isolated S atom on a freestanding graphene monolayer with a single C vacancy defect by HSE06-D3(BJ) on r2SCAN+rVV10 geometries (remark: barely checked against measurements) => energy relative to an adatom on the pristine sheet (at its deepest site) -6.96 eV
single carbon atom on a suspended single-layer 1H-WS₂ membrane with one sulfur atom missing from its upper side by r2SCAN+rVV10 (remark: r2SCAN+rVV10 missed the one such barrier measured; bonds of the sheet break open) => energy relative to an adatom on the pristine sheet (at the transition state for passing through) -0.04 eV
one F atom on free-standing monolayer H-phase MoS₂ with a single S → O substitution in the upper S layer by r2SCAN+rVV10 (remark: r2SCAN+rVV10 missed the one such barrier measured) => energy relative to an adatom on the pristine sheet (at the transition state for passing through) 3.12 eV